BH₃* dissociation to BH₂* + H* on B/Mo(321) with 16.2 B atoms/nm², in-plane cell area 1.11 nm²
functional: optB88-vdW//rev-vdW-DF2
remark: not checked against measurements; the search may have missed a lower arrangement of the layer
ΔE_rxn (species adsorbed separately): 0.06 eV

ferroelectric SrBi₂Ta₂O₉, Hf_Sr
functional: r2SCAN with HSE06 band edges
remark: a further charge may be stable
maximum stable charge state, q_max: 2 e
lowest stable net charge: 0.00 e

adsorbate-free amorphous Al₂O₃, one impact of a neutral 35 eV Ar atom, normal-incidence trajectory aimed 0.1 Å off the highest atom (O), 0.10 Å from O at the top and 1.49 Å from Al at depth 0.5 Å below the top, slab at 0 K
functional: r2SCAN molecular dynamics
remark: the total energy wasn't well conserved; one trajectory, not a mean; a learned potential made the glass
peak recoil kinetic energy of any single Al atom in the slab: 3.38 eV
peak recoil kinetic energy of any single O atom in the slab: 18.09 eV

diamond cubic Si (space group Fd3̄m), Cᵢ-Al_Si, μ_tot(q = +1) = 0 μB, μ_tot(q = 0) = 1 μB, q = 0 in a metastable atomic configuration
functional: HSE06
remark: it has rearranged away from the named sites; the same atoms are lower as another defect
configuration-coordinate difference ΔQ between the q = +1 and q = 0 equilibrium geometries: 0.78 amu^½ Å
largest single-atom relaxation between charge states +1 and 0: 0.07 Å

organosilicate glass (SiCOH) with CH2 as a quarter of its bridges (modelled as Si32C16O48H32), reaction Si-O + CH3OH → Si-OCH3 + H-O of one molecule with one Si-O bond, at one 1.64 Å bond picked for a low product, with the attacked Si bonded to 3 O and 1 C, and the leaving O to 2 Si at an angle of 135° to the bond, in the product
functional: r2SCAN+rVV10
remark: the glass is a bond-switching model
Si–O distance (attacked atom to leaving atom): 3.78 Å
distance between the attacked Si and the O of the molecule: 1.64 Å
separation between the incoming molecule's O and the transferred H: 1.79 Å
distance between the leaving-group oxygen and the transferring hydrogen: 0.97 Å

amorphous indium gallium oxide with an atomic In:Ga ratio of 3:1, O atom (bonded to 3 In at 2.05 to 2.15 Å), sample 7, generated by quenching, no defect introduced
functional: LAK on r2SCAN geometries
remark: such values missed their lab check; a learned potential made the glass
C_Q(¹⁷O): 4.03 MHz

gas-phase reaction of InF₃ with CH₃CH(CH₃)OH to form In(CH₃CH(CH₃)O)F₂ by proton transfer and HF elimination
functional: collision-limit rate theory on PW6B95-D3(BJ)//ωB97X-D3(BJ)
remark: the same calculation in ωB97M-V missed its lab check on rates; no saddle was found, and the real rate may be far lower; the pair may be trapped as a complex
log10 k∞ at 100 °C (upper limit, k∞ in cm³ molecule⁻¹ s⁻¹): -12.2
log10 k∞ at 200 °C (upper limit, k∞ in cm³ molecule⁻¹ s⁻¹): -11.9
log10 k∞ at 300 °C (upper limit, k∞ in cm³ molecule⁻¹ s⁻¹): -11.8
log10 k∞ at 400 °C (upper limit, k∞ in cm³ molecule⁻¹ s⁻¹): -11.7

bare Ge(100), with buckled dimers (p(2×2)), N atom (bonded to 2 C and Zr, and to Ge of the surface; one of 2 alike) of intact adsorbed Zr(NMe2)4, coverage 0.78 per nm²
functional: r2SCAN ΔSCF on r2SCAN+rVV10 geometries
remark: its lab check passed, but had no case like this
N 1s binding energy (referenced to the vacuum level of the adsorbate-free surface, calibrated to one measured line): 403.71 eV

bilayer of WSiGeN4 (N-Si-N-W-N-Ge-N from the bottom) in AbBcBbA BaAcAaB stacking, stacking listed bottom to top, anions in uppercase
functional: LDA
remark: not checked against measurements
E_VBM − E_vac (top side): -5.670 eV
CBM energy referenced to the top-surface vacuum level: -4.619 eV

α-cristobalite SiO2(101) with 4.9 single silanols per nm², surface O atom (bonded to H and Si, and to In of the adsorbate; donating an H bond to O; 0.1 Å below the adsorbate-free surface's top heavy atom) beside the adsorbed product of the step O-InCl2* + Sb(SiMe3)3 → O-InCl(Sb(SiMe3)2)* + SiMe3Cl (earlier: InCl3 monomer binds at O-H and loses Cl as HCl), coverage 0.61 per nm²
functional: r2SCAN ΔSCF on r2SCAN+rVV10 geometries
remark: its lab check passed, but had no case like this; the product may have lower forms
O 1s core-level shift excluding final-state screening, relative to the same line of the substrate: 1.29 eV

Si-O bond-breaking step in wet etching of low-k SiCOH (modeled by the Si(CH₃)(OH)₂-OSiH₃ cluster) by aqueous OH⁻, 4 additional explicit water molecules, 1 M etchant, associative mechanism
functional: PBE0-D3(BJ)/SMD//B3LYP-D4
remark: this method missed its lab check; the change with temperature is unreliable
log10 of the reaction rate per bond in 1/s from the Eyring equation at 80 °C with 1 M etchant: 2.1

clean (1̄11) face of HfO₂ in the monoclinic phase, C atom (bonded to H, O and 2 C) of intact adsorbed AlMe2(OiPr), coverage = 0.76/nm2
functional: r2SCAN on r2SCAN+rVV10 geometries
ground-state Bader charge of C: 0.53 e
Bader charge of C with the core hole (hole charge included): -0.57 e
number of electrons gained by the adsorbate on core-hole formation from Bader analysis, which overestimates the charge transfer: 0.14

cleavage of CH₃C(CH₂)NH₂* into CH₂C(CH₂)NH₂* and H* on Al/Cu-terminated η2-CuAl(001) (setting with b shortest and a longest)
functional: optB88-vdW//rev-vdW-DF2
remark: the same calculation in rev-vdW-DF2 missed its lab check
forward barrier Ea,fwd, referenced to the adsorbed reactant: 1.39 eV
transition-state level on the energy profile, with the gas-phase reactant as zero: -0.71 eV

Si diffusion along the fcc-Ir (001) Σ5 twist grain boundary
functional: RPBE
remark: the same calculation in r2SCAN missed its lab check; may depend on the cell's width
activation energy in the easiest direction minus the bulk value: -1.02 eV
activation energy in the easiest direction minus the bulk value, plus the segregation energy: -1.75 eV

reaction HF + Si(OH)₂(OSiH₃)(CH₂NH₂) → SiF(OH)₂(CH₂NH₂) + SiH₃(OH) in aqueous solution, undissociated species, c = 1 mol/L, pure H2O as implicit solvent only
functional: r2SCAN-D4/SMD//B3LYP-D4
remark: checked against only a few measurements; the continuum hydrates HF too weakly
G(products) − G(reactants) at 25 °C: -33.8 kJ/mol

polar Pca2₁ HfO₂ containing Gd on 6.25% of cation sites together with compensating O-site vacancies on 1.56% of O sites, Hf₃₀Gd₂O₆₃ SQS (one configuration), (111) film strained biaxially by +3%, collective polarization reversal, o-t-o path
functional: r2SCAN
remark: not checked against measurements; the tetragonal structure is no minimum here, so the path may pass by others
switching barrier Eb: 31.2 meV per formula unit
total energy change on polarization reversal with the dopant configuration frozen: 16.9 meV per formula unit
Psp (half the switching charge along c): 34.5 μC cm⁻²

N vacancy plus H close to the interface between Al₂O₃ and the (0001) face of GaN, 4.1 Å from the Al₂O₃/Ga-face GaN(0001) interface (interface 1), on the GaN side
functional: TASK
remark: one site in one model; the passivant doesn't stay bonded at the defect; the same calculation in HSE06 missed its lab check
(+2/0) charge transition level above the VBM of GaN: 1.73 eV

amorphous phase of In-Ga-Zn-O with 1:2:1 cation stoichiometry, O atom (bonded to 1 In and 2 Ga; 3.87 Å from the defect) at interstitial H (charge -1; as a hydroxyl; nearest metals Ga at 2.2 Å, Zn at 2.4 Å, Zn at 2.5 Å, Ga at 2.5 Å and Zn at 2.6 Å)
functional: r2SCAN
remark: such values missed their lab check; a learned potential made the glass; metals trap two of the electrons, and in HSE06 such forms are almost never as stable as charge +1; includes a lasting rearrangement of the glass
C_Q(¹⁷O): 5.16 MHz
asymmetry parameter η of the electric field gradient tensor: 0.68

arsenic vacancy (V_As) close to the interface of gallium-terminated GaAs(001) with HfO₂, 1.8 Å deep in GaAs, measured from interface 1 (upper cation-terminated (001) face of GaAs against HfO₂), 4 Ga neighbours
functional: HSE06
remark: one site in one model; a metastable level; the defect moves or rebonds away from this site; includes a wider rearrangement of the stack; not converged with the cell's size; this method missed its lab check
(-2/-3) charge transition level above the VBM of GaAs: 0.52 eV
CTL (-2/-3) depth below the GaAs CBM: 0.72 eV
trap energy ET − EV for the -2/-3 transition, with respect to the a-HfO₂ valence band: 2.70 eV
thermodynamic transition level (-2/-3), energy below the conduction band minimum of amorphous HfO₂: 2.86 eV

splitting of chemisorbed SiH₂F₂ into adsorbed SiH₂F and a fluorine adatom on Si-terminated Mo₅Si₃(110)
functional: rev-vdW-DF2
remark: this method missed its lab check; it probably has a faster way to split
forward barrier Ea,fwd, referenced to the adsorbed reactant: 1.38 eV
transition-state level on the energy profile, with the gas-phase reactant as zero: 0.18 eV

third transition state in the aqueous cleavage of the Si-O bond of SiF-O at a corner of the prism Si6O9, on the edge between its two triangles, whose other corners bear H (a cluster model of SiO2) by H3PO4, 3 further explicit waters, etchant at 1 mol/L, associative path; at this point: H transfer
functional: B3LYP-D4/C-PCM
interatomic distance r(Si-O) for the bond to the departing group: 1.882 Å
imaginary-mode frequency νi (magnitude): 352 cm⁻¹

H₃O⁺-mediated Cd–Se bond hydrolysis in Cd(OH)(H₂O)₂–SeH (CdSe cluster model) in aqueous solution, hydrolysis in 1 M etchant with 3 extra explicit solvent waters
functional: r2SCAN-D4/SMD//B3LYP-D4
remark: this method missed its lab check; includes the metal's uptake of water; the metal may hold too few waters
complexation free energy at 25 °C (reactant complex minus separated reactants): -52.4 kJ/mol
ΔGPC relative to isolated reactants (T = 25 °C): -10.7 kJ/mol

a free-standing (101) film of 3 cation layers cut from rutile (P42/mnm) SnO2, bare
functional: r2SCAN+rVV10
remark: not checked against measurements
surface energy γ (mean of both faces): 1.94 J m⁻²
energy with the rutile-structured bulk (P42/mnm) taken as zero: 1096.1 meV per cation
magnitude of the vacuum potential step across the slab: 0.00 eV

gaseous Co(CO)(NO)(NMe3)⁻, doublet, anion of: carbonyl(nitrosyl)(trimethylamine)cobalt
functional: ωB97X-D3(BJ)
Hirshfeld partial charge on cobalt: -0.13 e
Hirshfeld (stockholder) charge of bound CO: -0.44 e
Hirshfeld charge on the nitrosyl ligand: -0.49 e
net Hirshfeld charge on the coordinated trimethylamine: 0.05 e
Hirshfeld spin density on Co: -1.16
unpaired spin population on the carbon monoxide ligand from Hirshfeld analysis: 0.50